CHCCHCHCCH₂C + O → CCH₂CCHCHCC + OH reaction with all species adsorbed on Ir(100); rev-vdW-DF2 (remark: this method missed its lab check); activation barrier with respect to the separately adsorbed reactants 1.41 eV